First-principles data

Si-O bond cleavage in Si(OH)3-OH by HF in aqueous solution, 3 added explicit waters, c(etchant) = 1 mol/L, along the associative path | ωB97M-V/SMD//B3LYP-D4 (remark: this method missed its lab check) | overall free-energy barrier ΔG‡ (25 °C, largest climb from the reactants or any earlier minimum): 64.0 kJ mol⁻¹ | log10 of the per-bond transition state theory rate in s⁻¹ at 25 °C in 1 M etchant: 1.6 | log10 k_Eyring (second order, per bond, k in L mol⁻¹ s⁻¹, dilute limit, 25 °C): 1.6
dissociative electron attachment to gas-phase AlF3(CO) giving AlF2(CO)⁻ (a weakly bound complex of fragments) + F | ωB97M-V//ωB97X-D3(BJ) (remark: not checked against measurements) | thermochemical onset at 0 K: 5.01 eV
gaseous PhPO3H2, name: phenylphosphonic acid | ωB97M-V//ωB97X-D3(BJ) | energy of the optimised cation relative to the vertically ionised molecule: -0.24 eV
gas-phase reaction SnH3(OEt) → SnH2 + EtOH | CCSD(T)//PBE0-D3(BJ) (remark: not checked against measurements) | one-step activation enthalpy at 298 K: 191.3 kJ mol⁻¹
asymmetric 52.2° grain boundary (5 -11 3)/(-5 -9 7) (Σ31) in bcc W | r2SCAN (remark: not checked against measurements) | grain boundary energy: 2.67 J/m2
H_i in a-In-Ga-Zn-O (In:Ga:Zn = 2:1:3), 162-atom model no. 7, EF = E_CBM, chemical potential from ½H2 | HISS (remark: a learned potential made the glass; the activation energy is too high, to judge by measurements; the highest saddle's energy is only estimated) | E_f + Em (lowest formation energy, long-range migration barrier), q = +1: 0.55 eV
rhombohedral yttrium oxyfluoride (R-3m), point defect Ru(Y) | HSE06 | nearest-neighbour Ru–O distance, charge state +3: 1.74 Å | distance of the Ru atom from the lattice site, charge +3: 0.27 Å | nearest-neighbour Ru–O distance, charge state +2: 1.76 Å | distance of the Ru atom from the lattice site, charge +2: 0.28 Å | nearest-neighbour Ru–O distance, charge state +1: 1.88 Å | distance of the Ru atom from the lattice site, charge +1: 0.26 Å
α-cristobalite SiO2(101) with 4.9 Q3 silanols (single Si-OH) per nm², reaction B-O-H* + HfCl4 → B-O-HfCl3* + HCl (next cycle's ligand exchange; following O-H* + BCl3 → O-BCl2* + HCl and then O-BCl2* + H2O → O-BCl(OH)* + HCl and then O-BCl(OH)* + H2O → O-B(OH)2* + HCl; the grafted B is bonded to one O of the surface), 1.63 nm² surface cell | rev-vdW-DF2//r2SCAN+rVV10 (remark: r2SCAN+rVV10 missed its lab check on barriers) | activation energy with respect to the adsorbed reactant: 0.62 eV | ETS − E(separated reactants): -0.23 eV | reverse reaction barrier relative to the adsorbed product state: 0.27 eV | overall kinetic barrier for reaction and desorption (largest cumulative climb between any state and a later one): 0.83 eV
dissociative (e,2e) reaction of gas-phase CFClBrI leading to neutral CFBrI and the Cl⁺ ion | CCSD(T)//ωB97X-D3(BJ) | thermochemical onset at 0 K: 16.03 eV
amorphous Ta2O5 film surface with an areal OH density of 4.7/nm², reaction O-H* + HfCpCl3 → O-Hf(C5H5)Cl2* + HCl (HfCpCl3 = trichloro(cyclopentadienyl)hafnium), A = 1.27 nm², P = 10 Pa | transition-state theory on HSE06-D3(BJ)//r2SCAN+rVV10 (remark: r2SCAN+rVV10 missed its lab check on sticking probabilities; includes a surface proton's move; one patch of a glass that a learned potential made; other bonds change too; the slab has a lower form; with estimated vibrations) | Arrhenius activation energy at 250 °C, relative to the adsorbed state: 0.79 eV | decadic logarithm of the rate coefficient in s⁻¹ for reaction out of the adsorbed state at 250 °C: 5.0
low-density non-crystalline InGaZnO4 (mass density 5.24 g/cm³), O atom (bonded to 2 Ga and 1 Zn; 3.86 Å from the defect) at an O vacancy holding one H (charge +1; as H on metal; the missing O was bonded to 1 In, 1 Ga and 1 Zn; nearest metals Zn at 1.9 Å, In at 2.2 Å, Zn at 2.7 Å, Ga at 2.9 Å and In at 3.2 Å) | HSE06 on r2SCAN geometries (remark: such values missed their lab check; a learned potential made the glass) | ¹⁷O quadrupole coupling C_Q (eQV_zz/h): 5.08 MHz
gaseous Mo(CO)(CNMe), name: carbonyl(methyl isocyanide)molybdenum | ωB97M-V//ωB97X-D3(BJ) (remark: the singlet is spin-contaminated, so the true gap is probably about twice this; a ground state's spin is unsure) | singlet–triplet electronic energy gap (ES − ET): 0.23 eV